Computed values

r2SCAN predicts that lanthanum at the hafnium position adjacent to zirconium at the hafnium position (LaHf–ZrHf) in monoclinic HfO<sub>2</sub> has a lowest energy found relative to the nearest pair (charge -1, 4.54 Å apart) of 0.01 eV. r2SCAN predicts that Be on Ga's site next to Zn on Ga's site in wurtzite GaN (P63mc) has a lowest energy found relative to the nearest pair (charge -2, 4.5 Å apart) of -0.14 eV. r2SCAN gives nitrogen at the arsenic position adjacent to zinc at the gallium position (NAs–ZnGa) in zinc-blende GaAs a lowest energy found relative to the nearest pair (charge -1, 4.7 Å apart) of 0.27 eV. r2SCAN predicts that Al on Zn's site next to F on O's site in wurtzite ZnO (P63mc) has a lowest energy found relative to the nearest pair (charge +2, 3.23 Å apart) of -0.39 eV, a lowest energy found relative to the nearest pair (charge +2, 3.79 Å apart) of -0.43 eV and a lowest energy found relative to the nearest pair (charge +2, 4.57 Å apart) of -0.46 eV. r2SCAN predicts that substitutional bismuth adjacent to substitutional antimony (BiSi–SbSi) in Si-I has a lowest energy found relative to the nearest pair (charge +2, 3.85 Å apart) of -0.13 eV, a lowest energy found relative to the nearest pair (charge +2, 4.52 Å apart) of -0.22 eV and a lowest energy found relative to the nearest pair (charge +2, 5.45 Å apart) of -0.24 eV. r2SCAN predicts that carbon at the nitrogen position adjacent to oxygen at the nitrogen position (CN–ON) in β-Si<sub>3</sub>N<sub>4</sub> (P6<sub>3</sub>/m) has a lowest energy found relative to the nearest pair (charge 0, 4.03 Å apart) of 0.35 eV. r2SCAN predicts that Mg on Zr's site next to Nb on Zr's site in monoclinic ZrO2 (P21/c) has a lowest energy found relative to the nearest pair (charge -1, 4.56 Å apart) of 0.24 eV. r2SCAN predicts that oxygen at the carbon position adjacent to sulfur at the carbon position (OC–SC) in 4H-SiC (P6<sub>3</sub>mc) (remark: O_C–S_C(+4) may not be converged) has a lowest energy found relative to the nearest pair (charge +4, 4.35 Å apart) of -0.50 eV and a lowest energy found relative to the nearest pair (charge +4, 4.36 Å apart) of -0.48 eV. r2SCAN gives Nb on Mo's site next to Se on S's site in 2H-MoS2 (P63/mmc) a lowest energy found relative to the nearest pair (charge -1, 3.98 Å apart) of -0.04 eV, a lowest energy found relative to the nearest pair (charge -1, 4.61 Å apart) of -0.06 eV and a lowest energy found relative to the nearest pair (charge -1, 5.08 Å apart) of -0.03 eV. r2SCAN predicts that carbon at the arsenic position adjacent to carbon at the arsenic position (CAs–CAs) in zinc-blende BAs has a lowest energy found relative to the nearest pair (charge -2, 4.78 Å apart) of -0.35 eV. r2SCAN gives substitutional carbon adjacent to substitutional tin (CGe–SnGe) in diamond-cubic Ge a lowest energy found relative to the nearest pair (charge 0, 4.01 Å apart) of 0.27 eV, a lowest energy found relative to the nearest pair (charge 0, 4.71 Å apart) of 0.37 eV and a lowest energy found relative to the nearest pair (charge 0, 5.68 Å apart) of 0.33 eV. r2SCAN gives zinc at the indium position adjacent to zinc at the indium position (ZnIn–ZnIn) in cubic InP (F-43m) a lowest energy found relative to the nearest pair (charge -2, 5.91 Å apart) of -0.10 eV. r2SCAN predicts that Ga on Al's site next to Mg on Al's site in alpha-Al2O3 (R-3c) has a lowest energy found relative to the nearest pair (charge -1, 3.85 Å apart) of -0.02 eV. r2SCAN predicts that carbon at the nitrogen position adjacent to sulfur at the nitrogen position (CN–SN) in BN (F-43m) has a lowest energy found relative to the nearest pair (charge 0, 3.61 Å apart) of 0.28 eV.